Compound, System, Method, Remark, Result
amorphous In-Ga-Zn-O (In:Ga:Zn = 2:1:3), "Zn atom (bonded to 4 O; 2.83 Å from the defect) at an O vacancy (charge +2; the missing O was bonded to 3 In and 1 Zn; nearest metals In at 2.2 Å, Zn at 2.4 Å, In at 2.4 Å, In at 2.5 Å and Zn at 2.8 Å)", HSE06 on r²SCAN geometries, such values missed their lab check; a learned potential made the glass, ⁶⁷Zn quadrupolar coupling constant C_Q 22.2 MHz
amorphous GaZnO_x (Ga/Zn = 1/2), "Zn atom (bonded to 4 O at 1.92 to 2.21 Å), defect-free, quenched sample 3", HSE06 on r²SCAN geometries, such values missed their lab check; a learned potential made the glass, ⁶⁷Zn quadrupolar coupling constant C_Q 28.0 MHz
amorphous In-Ga-Zn-O (In:Ga:Zn = 3:1:1), "Zn atom (bonded to 4 O; to 3 O without the defect; 3.65 Å from the defect) at an O vacancy (charge +2; the missing O was bonded to 3 In and 1 Zn; nearest metals In at 2.5 Å, In at 2.6 Å, Zn at 2.7 Å, In at 2.9 Å and In at 3.4 Å)", LAK on r²SCAN geometries, such values missed their lab check; a learned potential made the glass, ⁶⁷Zn quadrupolar coupling constant C_Q -25.1 MHz
amorphous InZnO_x (In/Zn = 5/1), "Zn atom (bonded to 4 O; 2.51 Å from the defect) at interstitial H (charge -1; as a hydroxyl; nearest metals Zn at 2.5 Å, Zn at 2.6 Å, In at 2.7 Å, In at 2.7 Å and In at 2.8 Å)", LAK on r²SCAN geometries, "such values missed their lab check; a learned potential made the glass; it may ionize in a larger cell; metals trap two of the electrons, and in HSE06 such forms are almost never as stable as charge +1", ⁶⁷Zn quadrupolar coupling constant C_Q -7.2 MHz
amorphous In-Ga-Zn-O (In:Ga:Zn = 1:2:1), "Zn atom (bonded to 4 O; 3.50 Å from the defect) at interstitial H (charge -1; as a hydroxyl; nearest metals Ga at 2.5 Å, In at 2.7 Å, In at 3.0 Å, Ga at 3.1 Å and Zn at 3.1 Å)", HSE06 on r²SCAN geometries, "such values missed their lab check; a learned potential made the glass; it may ionize in a larger cell; metals trap two of the electrons, and in HSE06 such forms are almost never as stable as charge +1", ⁶⁷Zn quadrupolar coupling constant C_Q 30.9 MHz
amorphous GaZnO_x (Ga/Zn = 1/1), "Zn atom (bonded to 5 O; 3.70 Å from the defect) at an O vacancy with one H 2.2 Å away (charge -1; as H on metal; the missing O was bonded to 1 Ga and 3 Zn; the metals nearest to the vacant site are Ga at 1.5 Å, Zn at 1.7 Å, Zn at 1.8 Å, Zn at 2.0 Å and Ga at 3.3 Å)", HSE06 on r²SCAN geometries, such values missed their lab check; a learned potential made the glass; metals trap two of the electrons, ⁶⁷Zn quadrupolar coupling constant C_Q -18.6 MHz
"InGaZnO₄ (amorphous, low density, 4.75 g/cm³)", "Zn atom (bonded to 4 O; 3.77 Å from the defect) at an O vacancy holding one H (charge -1; as H on metal; the missing O was bonded to 3 In; nearest metals In at 1.7 Å, In at 1.7 Å, In at 2.2 Å, Zn at 3.1 Å and Zn at 3.3 Å)", LAK on r²SCAN geometries, "such values missed their lab check; a learned potential made the glass; it may ionize in a larger cell; metals trap two of the electrons, and in HSE06 such forms are almost never as stable as charge +1", ⁶⁷Zn quadrupolar coupling constant C_Q 32.3 MHz
amorphous Ga-Zn oxide (Ga:Zn = 1:5), "Zn atom (bonded to 4 O; to 5 O without the defect; 2.40 Å from the defect) at an O vacancy holding one H (charge +1; as H on metal; the missing O was bonded to 5 Zn; nearest metals Zn at 2.1 Å, Zn at 2.1 Å, Zn at 2.4 Å, Zn at 2.4 Å and Zn at 2.8 Å)", r²SCAN, such values missed their lab check; a learned potential made the glass, ⁶⁷Zn quadrupolar coupling constant C_Q -22.6 MHz; EFG asymmetry parameter η 0.80